DFT results

OH-terminated α-cristobalite SiO2(101) bearing 4.9 single Si–OH groups per square nanometer, C atom (in C4H10AlO3; bonded to 3 H and C; one of 2 alike) of the adsorbed product of the step O-AlEt2* + O3 → O-AlEt(OOOEt)* (earlier: AlEt3 monomer binds at O-H and loses Et as C2H6), areal coverage of 0.61 per square nanometer / HSE06 ΔSCF on r2SCAN+rVV10 geometries (remark: not checked against measurements; the product may have lower forms) / ΔEB(C 1s) relative to C bound to 3 H and C in the free Al(C2H5)3 molecule: -0.42 eV
clean m-HfO2(001), C atom (bonded to F and 2 C, and to Hf of the surface) of intact adsorbed hexafluorobutadiene, areal coverage of 0.95 per square nanometer / PBEsol ΔSCF on r2SCAN+rVV10 geometries (remark: not checked against measurements; the surface is metastable, as it has a lower form; at best metastable, as a reacted form is lower; a bond of the surface opens) / C 1s XPS binding-energy shift vs. the C with 2 C and F neighbors in gas-phase C4F6: -2.17 eV
bare diamond(100), with symmetric dimers (2×1), C atom (in C5H7O2; bonded to O and 2 C, and to C of the surface) of reacted acetylacetone (enol) (split into C5H7O2 (on C) and H (on C)), areal coverage of 0.99 per square nanometer / HSE06 ΔSCF on r2SCAN+rVV10 geometries (remark: not checked against measurements; other products may be lower) / C 1s CLS (ref. C in gas-phase acacH, bonded to O and 2 C, heavy-neighbour distances 1.31, 1.38 and 1.49 Å): -1.00 eV
hydroxylated m-ZrO2(-111) slab with 4.5 bridge-bonded OH per nm² of surface, C atom (bonded to 3 H and Al; C-Al 1.98 Å) of intact adsorbed AlMe2(OiPr), areal coverage of 0.75 per square nanometer / r2SCAN ΔSCF on r2SCAN+rVV10 geometries (remark: not checked against measurements; a bond of the surface opens) / core-level C 1s binding-energy shift (relative to C bonded to 3 H and Al in gaseous AlMe2(OiPr), 1.95 Å from its heavy neighbour): -1.71 eV / initial-state part of the C 1s shift (relative to C bonded to 3 H and Al in gaseous AlMe2(OiPr), 1.95 Å from its heavy neighbour): -0.74 eV / final-state (screening) part of the C 1s shift (relative to C bonded to 3 H and Al in gaseous AlMe2(OiPr), 1.95 Å from its heavy neighbour): -0.97 eV